First-principles data

Crystal	Space group	Case	Method	Result
monoclinic ordered Ge0.125Si0.875	Cm, no. 8	external pressure of 1.5 GPa	PET-MAD-S 1.6 (machine-learned potential)	lowest optical phonon at the zone centre (negative if imaginary) 101.0 cm⁻¹
hexagonal ordered Si0.25Ge0.75	P-6m2, no. 187	uniaxially strained by +2% along [1-100], zero transverse strain	PBEsol	lowest optical phonon at the zone centre (negative if imaginary) 48.49 cm⁻¹
monoclinic ordered AlTa0.5Nb0.5O4	Cm, no. 8	-	MACE-MPA-0 (machine-learned potential)	lowest optical phonon at the zone centre (negative if imaginary) 101.3 cm⁻¹
rhombohedral ordered NaTa0.5Nb0.5O3	R3, no. 146	-3% (0001) biaxial strain	SevenNet-0+D3(BJ) (machine-learned potential)	lowest optical phonon at the zone centre (negative if imaginary) 107.3 cm⁻¹
GeSi3O8	Immm	-	PBEsol	lowest optical phonon at the zone centre (negative if imaginary) 201.4 cm⁻¹; mean electronic relative permittivity 3.661; long-wavelength refractive index (mean over directions) 1.913
tetragonal Al3 As2 P1	I-4m2, no. 119	-	MACE-MPA-0 (machine-learned potential)	lowest optical phonon at the zone centre (negative if imaginary) 100.6 cm⁻¹
hexagonal Al1 In1 O3	P6_3/mmc, no. 194	lattice parameters set to InGaO3 values	MACE-MPA-0 (machine-learned potential)	lowest optical phonon at the zone centre (negative if imaginary) 86.33 cm⁻¹
CuPt-ordered Ga0.5Al0.5As	-	-0.75% strain applied along the [0001] axis	PBEsol	lowest optical phonon at the zone centre (negative if imaginary) 61.60 cm⁻¹